formula & space group & method & result \\
\hline
Pd8In2Bi & P4/mmm & DFT (r2SCAN) & Bi quadrupolar coupling magnitude 268 MHz; highest-frequency Bi NQR line 44.7 MHz \\
ScNi₉Sb₂ & P4/mmm, tetragonal & DFT (r2SCAN) & Sb quadrupolar coupling magnitude 18.7 MHz; highest-frequency Sb NQR line 5.60 MHz \\
Sr6CaHf(BO3)6 & R-3 & DFT (r2SCAN) & Ca quadrupolar coupling magnitude 1.08 MHz; highest-frequency Ca NQR line 0.231 MHz; principal component of the electric field gradient at the hafnium site 8.68 ×10²¹ V/m²; EFG asymmetry (Hf) 0.00; Hf quadrupolar coupling magnitude 708 MHz; highest-frequency Hf NQR line 152 MHz \\
BaPdZrSe₃ & P2₁/m, monoclinic & r2SCAN+rVV10 & Zr quadrupolar coupling magnitude 21.6 MHz; highest-frequency Zr NQR line 6.11 MHz \\
LaCoPO & P4/nmm, tetragonal & DFT (r2SCAN) & Co quadrupolar coupling magnitude 42.2 MHz; highest-frequency Co NQR line 9.05 MHz; principal component of the electric field gradient at the phosphorus site -0.39 ×10²¹ V/m²; EFG asymmetry (P) 0.00; principal component of the electric field gradient at the oxygen site 1.37 ×10²¹ V/m²; EFG asymmetry (O) 0.00 \\
Cs₂LiAsS₄ & Fddd, orthorhombic & r2SCAN+rVV10 & Li quadrupolar coupling magnitude 0.014 MHz; highest-frequency Li NQR line 0.008 MHz; principal component of the electric field gradient at the arsenic site 0.037 ×10²¹ V/m²; EFG asymmetry (As) 0.61; As quadrupolar coupling magnitude 0.276 MHz; highest-frequency As NQR line 0.146 MHz \\
CsZnUTe₃ & Cmcm, orthorhombic & r2SCAN+rVV10 & Zn quadrupolar coupling magnitude 9.44 MHz; highest-frequency Zn NQR line 2.77 MHz \\
CsTlIBr & R3m, rhombohedral & r2SCAN+rVV10 & Br quadrupolar coupling magnitude 0.555 MHz; highest-frequency Br NQR line 0.278 MHz \\
RbKAgCl₃ & P2₁/m, monoclinic & r2SCAN+rVV10 & K quadrupolar coupling magnitude 0.625 MHz; highest-frequency K NQR line 0.359 MHz; principal component of the electric field gradient at the silver site -3.85 ×10²¹ V/m²; EFG asymmetry (Ag) 0.79 \\
Ca₂Ir₃PdSi₄ & P4̄m2, tetragonal & DFT (r2SCAN) & Pd quadrupolar coupling magnitude 105 MHz; highest-frequency Pd NQR line 31.4 MHz \\
K₂MnRh₂S₆ & C2/m, monoclinic & DFT (r2SCAN) & Mn quadrupolar coupling magnitude 15.1 MHz; highest-frequency Mn NQR line 4.49 MHz; principal component of the electric field gradient at the rhodium site 1.71 ×10²¹ V/m²; EFG asymmetry (Rh) 0.15 \\
MnAu₃Zn & P2₁/m, monoclinic & DFT (r2SCAN) & Zn quadrupolar coupling magnitude 2.21 MHz; highest-frequency Zn NQR line 0.663 MHz \\
K₂Co(SeO₄)₂·2H₂O & P1̄, triclinic & r2SCAN+U & Co quadrupolar coupling magnitude 98.7 MHz; highest-frequency Co NQR line 20.1 MHz; principal component of the electric field gradient at the selenium site -2.79 ×10²¹ V/m²; EFG asymmetry (Se) 0.43 \\
Zr₄Re₂N & Fd3̄m, cubic & DFT (r2SCAN) & N quadrupolar coupling magnitude 0.281 MHz; highest-frequency N NQR line 0.211 MHz \\
Sr₂MgRhO₆ & I4/m, tetragonal & DFT (r2SCAN) & Mg quadrupolar coupling magnitude 0.747 MHz; highest-frequency Mg NQR line 0.224 MHz; principal component of the electric field gradient at the rhodium site 1.03 ×10²¹ V/m²; EFG asymmetry (Rh) 0.00 \\
BaAcCrO₄ & I4mm, tetragonal & r2SCAN+U & Cr quadrupolar coupling magnitude 4.33 MHz; highest-frequency Cr NQR line 2.17 MHz; principal component of the electric field gradient at the actinium site -17.2 ×10²¹ V/m²; EFG asymmetry (Ac) 0.00 \\
Mg3Sc2TaN6 & C2/m & DFT (r2SCAN) & Ta quadrupolar coupling magnitude 215 MHz; highest-frequency Ta NQR line 45.0 MHz \\
Cu(NH₃)₂Br & C2/c, monoclinic & r2SCAN+rVV10 & N quadrupolar coupling magnitude 2.14 MHz; highest-frequency N NQR line 1.67 MHz; principal component of the electric field gradient at the bromine site 3.71 ×10²¹ V/m²; EFG asymmetry (Br) 0.94; Br quadrupolar coupling magnitude 27.7 MHz; highest-frequency Br NQR line 15.7 MHz \\
MnSb₂F₁₂ & P1̄, triclinic & r2SCAN+U+rVV10 & Sb quadrupolar coupling magnitude 74.5 MHz; highest-frequency Sb NQR line 22.1 MHz \\
Cs₂AmNb₂O₇ & Cmcm, orthorhombic & DFT (r2SCAN) & Nb quadrupolar coupling magnitude 61.4 MHz; highest-frequency Nb NQR line 10.2 MHz \\
Zr₂AlN & R3̄m, rhombohedral & DFT (r2SCAN) & Al quadrupolar coupling magnitude 19.4 MHz; highest-frequency Al NQR line 5.83 MHz; principal component of the electric field gradient at the nitrogen site -0.13 ×10²¹ V/m²; EFG asymmetry (N) 0.00; N quadrupolar coupling magnitude 0.064 MHz; highest-frequency N NQR line 0.048 MHz \\
Na₂ZnGe & Cmcm, orthorhombic & DFT (r2SCAN) & Zn quadrupolar coupling magnitude 39.2 MHz; highest-frequency Zn NQR line 11.8 MHz; principal component of the electric field gradient at the germanium site -1.09 ×10²¹ V/m²; EFG asymmetry (Ge) 0.02; Ge quadrupolar coupling magnitude 5.17 MHz; highest-frequency Ge NQR line 0.861 MHz \\
TiTaGaN & P-6m2 & DFT (r2SCAN) & Ta quadrupolar coupling magnitude 749 MHz; highest-frequency Ta NQR line 160 MHz; principal component of the electric field gradient at the nitrogen site 0.16 ×10²¹ V/m²; EFG asymmetry (N) 0.00; N quadrupolar coupling magnitude 0.078 MHz; highest-frequency N NQR line 0.058 MHz \\
Mn2HfTe4 & C2/m & r2SCAN+rVV10 & Hf quadrupolar coupling magnitude 686 MHz; highest-frequency Hf NQR line 139 MHz \\
Sc₂CoNiAl & Imm2, orthorhombic & DFT (r2SCAN) & Co quadrupolar coupling magnitude 39.5 MHz; highest-frequency Co NQR line 8.14 MHz; principal component of the electric field gradient at the nickel site 5.57 ×10²¹ V/m²; EFG asymmetry (Ni) 0.49; Ni quadrupolar coupling magnitude 21.8 MHz; highest-frequency Ni NQR line 11.3 MHz \\
KZnCrCl₆ & P3̄1c, trigonal & r2SCAN+U+rVV10 & Zn quadrupolar coupling magnitude 1.24 MHz; highest-frequency Zn NQR line 0.373 MHz; principal component of the electric field gradient at the chromium site 0.186 ×10²¹ V/m²; EFG asymmetry (Cr) 0.00; Cr quadrupolar coupling magnitude 0.676 MHz; highest-frequency Cr NQR line 0.338 MHz \\
TiMnPd₁₄ & P4/mmm, tetragonal & DFT (r2SCAN) & Mn quadrupolar coupling magnitude 0.390 MHz; highest-frequency Mn NQR line 0.117 MHz \\
LaScCu₂Ga₂ & P3̄m1, trigonal & DFT (r2SCAN) & Sc quadrupolar coupling magnitude 5.50 MHz; highest-frequency Sc NQR line 1.18 MHz; principal component of the electric field gradient at the copper site 3.70 ×10²¹ V/m²; EFG asymmetry (Cu) 0.00; Cu quadrupolar coupling magnitude 19.7 MHz; highest-frequency Cu NQR line 9.85 MHz \\
CdI2-type VI₂ & - & r2SCAN+U+rVV10 & I quadrupolar coupling magnitude 109 MHz; highest-frequency I NQR line 32.6 MHz \\
Sr2ZrIr4Ge3 & P-4m2 & DFT (r2SCAN) & Zr quadrupolar coupling magnitude 12.9 MHz; highest-frequency Zr NQR line 3.86 MHz \\
Ba₄SrAu₂O₈ & I4/mmm, tetragonal & DFT (r2SCAN) & Sr quadrupolar coupling magnitude 14.3 MHz; highest-frequency Sr NQR line 2.38 MHz; principal component of the electric field gradient at the oxygen site 15.0 ×10²¹ V/m²; EFG asymmetry (O) 0.15; O quadrupolar coupling magnitude 9.30 MHz; highest-frequency O NQR line 2.78 MHz \\
LaNi4Ge2 & I4/mcm & DFT (r2SCAN) & Ni quadrupolar coupling magnitude 9.90 MHz; highest-frequency Ni NQR line 5.04 MHz; principal component of the electric field gradient at the germanium site 4.27 ×10²¹ V/m²; EFG asymmetry (Ge) 0.44; Ge quadrupolar coupling magnitude 20.2 MHz; highest-frequency Ge NQR line 3.32 MHz \\